Calculated properties

When a C atom (in C12H33HfN4; bonded to 3 H and C; one of 4 alike) of reacted Hf(NEtMe)4 (turned into C12H33HfN4 (with H from the slab, on O)) on amorphous HfO2 surface with OH at an areal density of 6.7 nm⁻² (coverage 0.42 per nm²) is calculated with r²SCAN+rVV10 (remark: one small patch, and a learned potential made the glass; other products may be lower), the bond length d(C-H) is 1.09 angstrom, the C-C bond distance is 1.53 angstrom and the z coordinate relative to the highest non-hydrogen atom of the slab without adsorbate is 3.5 angstrom.